Computed values

We ran PBEsol (partly with r2SCAN force constants) + T-matrix on interstitial As in BN in F-43m (charge -1) (remark: not checked against measurements; the defect's scattering is probably a little low; a charged defect's resonance can depend on the cell's size; from a small supercell, whose images affect the defect strongly) and found that its frequency of the lowest phonon-scattering resonance, sharp or broad, determined from scattering phase shifts is 7.6 THz. We ran HSE06 (partly with r2SCAN force constants) + T-matrix on substitutional rhodium on the silicon site in 3C-carborundum (net charge +1 e) (remark: not checked against measurements; the defect's scattering is probably a little low; a charged defect's resonance can depend on the cell's size; from a small supercell, whose images affect the defect strongly) and found that its frequency of the lowest phonon-scattering resonance, sharp or broad, determined from scattering phase shifts is 4.7 THz.